formula	symmetry	system	functional	remark	energy relative to the Cmmm order [meV/atom]
HfTi2Zn2Al2	C2/m	-	HSE12s	doubtful: it includes the strain energy of another functional's geometry	-8.495
FeCo2Pt5	Imma	-	SOGGA	doubtful: it includes the strain energy of another functional's geometry	-16.46
Zr4C2NO	P-1	-	BEEF-vdW	doubtful: it includes the strain energy of another functional's geometry	-11.54
Ca3BaS4	Cmmm	Imma order	B1WC	doubtful: it includes the strain energy of another functional's geometry	-0.029
Ga2SbAs	Imm2	-	DFT (r2SCAN)	doubtful: a label or description may not fit the structure that was computed	17.79
NiRuAl3	Cmcm	-	HSE12s+SOC	doubtful: it includes the strain energy of another functional's geometry	30.97
MgCd3O4	Cmmm	Immm order	DFT-LDA	doubtful: it includes the strain energy of another functional's geometry	0.002
TaGaO4	Immm	-	r²SCAN+D3(BJ)	doubtful: it includes the strain energy of another functional's geometry	31.36
Y4AsP2Sb	P2/m	-	DFT (r2SCAN)	-	-21.17
CaBa3Te2Se2	Pm	-	hybrid DFT (HSE06)	-	-37.84
Ca2SiTe4	Imma	Imma order with 62% unlike pairs	r²SCAN-L	doubtful: it includes the strain energy of another functional's geometry	212.5